First-principles data

Task: estimate the DFT (r2SCAN) result for CmVO4 (P21/c).
Answer: shear modulus 45 GPa and modulus of elasticity 120 GPa

Q: What does hybrid DFT (HSE06) give for Ta9VO25 (I-4)?
A: The theoretical band-gap energy is 4.11 eV.

Task: estimate the r2SCAN+rVV10 with the gap of HSE06, with independent particles result for CdBe2Te3 (Cmc21).
Answer: highest principal refractive index n_max (λ → ∞) 2.67 and single-oscillator energy E0 5.5 eV

Q: What does r2SCAN+D4 give for C12H13BNF (P1)?
A: The heat of formation is -0.04 eV per atom.

Q: What does isotropic Eliashberg theory in r2SCAN give for dizirconium silicide (Zr2Si) (I4/mcm)?
A: The Tc from the isotropic Eliashberg equations using r2SCAN with any SOC correction applied is 0.0 K.

Task: estimate the r2SCAN+DMFT at 600 K with J = 0.1 eV and no U on the anions result for YTiO3 (Pnma) (j: 0.1, double counting: following, bands: r2scan, kelvin: 600, wavelength: 633) (remark: as a metal, which may be false).
Answer: Eg from paramagnetic DMFT optics 0.0 eV, DMFT reflectance at 633 nm 11 %, DMFT absorption coefficient at 633 nm 4.7 per μm, DMFT optical spectral weight below 0.5 eV relative to band theory 13 %, solar absorptivity of the planar metal surface from dynamical mean-field theory 89 % and visible light transmittance of a 10 nm metal film (DMFT) 90 %
In the lab, YTiO3 (phase not stated) shows a band gap of 1.0 eV (Mott insulating phase, approximate).

Q: What does r2SCAN with the gap of HSE06, with independent particles give for Pt2P2S3 (C2/c)?
A: The film k at 248 nm is 2.05 and the refractive index n of the film at 248 nm is 2.83.

Q: What does Boltzmann equation in r2SCAN, with As's mass set to 16 give for chalcopyrite cadmium tin arsenide (temperature: 300, mass of: As, mass: 16.0)?
A: The mean phonon Γ/ω at 300 K (r2SCAN BTE, atomic mass of one species altered) is 0.64 %, the wave-like tunneling fraction of the lattice thermal conductivity at 300 K from the Boltzmann transport equation in r2SCAN with the mass of one element altered is 0.86 %, the four-phonon contribution to the total scattering rate of heat-carrying phonons at 300 K with one element's mass modified (BTE, r2SCAN) is 20.6 % and the mean free path Λ50 at which the normalized cumulative κ_lat reaches 0.5 (r²SCAN BTE, one element's mass modified, T = 300 K) is 287.0 nm.

Task: estimate the r2SCAN+U result for Ni3MnO4 (Pm-3m).
Answer: heat of formation -1.38 eV per atom

Task: estimate the DFT (r2SCAN) result for HfZr2N4 (Fd-3m).
Answer: volume per atom 13.5 Å³/atom

Q: What does r2SCAN+rVV10 give for ScIn17N18 (R3m)?
A: The heat of formation is -0.25 eV per atom.

Task: estimate the r2SCAN+U result for LaMoO4 (C2/c).
Answer: heat of formation -2.87 eV per atom

Q: What does r2SCAN+U, with HSE06's ε∞ give for iron(III) niobate (FeNbO4) (P21212)?
A: The highest phonon frequency at Γ with the non-analytical term correction is 825 cm-1.

Task: estimate the r2SCAN+rVV10, from the Fermi surface result for SnF3 (R-3c).
Answer: average plasma frequency 3.56 eV

Q: What does DFT (r2SCAN) give for the (112) surface of ScFeRh2 (P4/mmm)?
A: The surface formation energy is 2.10 J/m^2.

Q: What does r2SCAN+U give for nickel stannate (NiSnO3) (R-3) (remark: without scattering by spins)?
A: The BTE-calculated LTC along the a axis at 300 K using r2SCAN+U is 13.69 W m-1 K-1, the κ_lat,b (300 K, BTE, r²SCAN+U) is 13.69 W m-1 K-1, the c-axis lattice thermal conductivity at 300 K from the Boltzmann transport equation with r2SCAN+U is 14.58 W m-1 K-1, the lattice thermal conductivity along the most conductive direction at 300 K (BTE, r2SCAN+U) is 14.58 W m-1 K-1 and the r2SCAN+U BTE mean phonon thermal conductivity at 300 K neglecting phonon-isotope scattering is 14.27 W m-1 K-1.